Calculated properties

4H-silicon carbide, Mn incorporated on the Si sublattice, on the 2a site with 4 C neighbours at a mean 1.88 Å by HSE06 hybrid DFT (remark: this method missed its lab check on levels) → emission FWHM at 300 K for electron capture in charge state 0 0.45 eV